monoclinic La$_{4}$SiSeS$_{2}$ (P2/m) by r²SCAN+rVV10 => volume-normalised absorption cross-section of a small spherical particle in water over 400–700 nm 19 μm²/μm³, volume-normalised absorption cross-section of a small spherical particle in water over 700–1350 nm 17 μm²/μm³
hexagonal PdSn$_{6}$Bi$_{2}$ (P$\bar{6}$2m) by r²SCAN+rVV10 => Bi 6s PDOS per atom integrated over occupied states 1.9, occupied Bi 6s band centre relative to E$_{F}$ -10.86 eV, Bi 6p PDOS per atom integrated over occupied states 3.0, occupied Bi 6p band centre relative to E$_{F}$ -3.14 eV